[OFR2] HfNbPtS6 (P3m1): density of states within about 0.2 eV of the Fermi level = 0.280 states/eV per atom
[WC] LaHg3Al (I4mm): formation energy = -0.42 eV/atom
[r²SCAN] Co2NiAl3 (P4/mmm): volume = 11.4 Å³/atom
[PET-OMat-S (machine-learned potential)] Hg4CdSe2Te3 (Imm2): formation energy = -0.24 eV/atom
[HSE] Nb2W (C2/m): volume = 17.1 Å³/atom
[r²SCAN] copper tantalum nitride (P4/mmm): formation energy = -0.41 eV/atom
[GGA-PBEsol] PtPdAl2 (Fm-3m): lowest optical phonon at the zone centre (negative if imaginary) = 104.5 cm⁻¹, electrons' mean free path at 300 K = 11.25 nm
[HSE] Ta3Zr5 (P4/mmm), using the Ta3Nb5 cell parameters: calculated band gap = 0.00 eV